First-principles data

Q: What does HSEsol give for the (110) face of CoSn4 in Ccce, #68 (d_slab = 8.2 Å)?
A: The WF is 4.44 eV.

Task: estimate the DFT (PBEsol) result for a neutral Y monovacancy in YSc2AlC in P4/mmm, #123 (30 atoms/cell).
Answer: density of states within about 0.4 eV of the Fermi energy 0.608 states/eV per atom

Q: What does hybrid DFT (HSE06) give for the (11-20) face of TaNb2WC4 in R3m, #160 (d_slab = 4.7 Å)?
A: The density of states within about 0.2 eV of the Fermi energy is 0.424 states/eV per atom.

Task: estimate the PBEsol+DMFT result for the (100) face of BaEr2NiO5 in Immm, #71 (d_slab = 3.7 Å).
Answer: largest lasting magnetic moment of any d shell in the paramagnetic regime 1.865 μ_B and largest equal-time local magnetic moment of any d shell 1.909 μ_B